When ScRuSn₂ (Immm, no. 71) is calculated with r2SCAN, the crystallographic density D_x is 7.97 g/cm^3, the formation energy with respect to competing phases is 40 meV/atom, the atomization energy per atom is 4.66 eV per atom and the electronic DOS g(E_F) is 0.60 per eV per atom.